## tetragonal IrNiCr2 (space group P4/mmm)
r2SCAN results
plasma frequency: 5.22 eV
rms Fermi velocity: 4.31 ×10⁵ m/s
resistivity times mean free path: 8.34 ×10⁻¹⁶ Ω m²
lowest plasma frequency: 4.97 eV
highest plasma frequency: 5.69 eV
resistivity times mean free path along best axis: 7.04 ×10⁻¹⁶ Ω m²

## cubic Cr4TiHf (space group F-43m)
r2SCAN results
elastic constant (C11): 292 GPa
elastic constant (C12): 164 GPa
elastic constant (C44): 80.6 GPa

## tetragonal AgBaP (space group I41md)
r²SCAN + SOC results
valence spin splitting: 5 meV
conduction spin splitting: 0.00 meV
conduction spin splitting coefficient α: 0.10 eV Å

## monoclinic Sr2CN2Br2 (space group C2/m)
r2SCAN results
mean Bader basin volume (Sr): 18.9 Å³
mean Bader basin volume (C): 6.7 Å³
mean Bader basin volume (N): 19.1 Å³
mean Bader basin volume (Br): 38.7 Å³

## hexagonal PbRhCe (space group P-62m)
r2SCAN results
formation energy: -0.74 eV/atom

## orthorhombic Zn5Ag5Y2 (space group Pmmm)
r2SCAN results
unscreened plasma energy of free electrons: 5.22 eV
least unscreened plasma energy over polarisations: 4.81 eV
lowest plasmon: 9.52 eV
plasmonic quality −ε1/ε2 at 633 nm: 1.1
sunlight absorbed by an opaque piece: 30 %
daylight through a 10 nm film: 44 %

## monoclinic Ag5AsSe6 (space group C2/m)
r2SCAN results
resistivity times mean free path along worst axis: 21.2 ×10⁻¹⁶ Ω m²

## Zn2SiSe4 (space group I-42m)
r2SCAN results
electron density of states mass: 0.24 m_e
effective density of conduction states at 300 K: 2.9e+18 per cm³
distance to the next conduction band: 0.68 eV
hole mass: 0.91 m_e
hole density of states mass: 1.5 m_e
effective density of valence states at 300 K: 4.5e+19 per cm³